First-principles data

At the r2SCAN meta-GGA level, Zr4NbN4 (I4/m) shows a C_abs/V of a small sphere in water (400–700 nm) of 18 μm²/μm³ and a C_abs/V of a small sphere in water (700–1350 nm) of 3.6 μm²/μm³.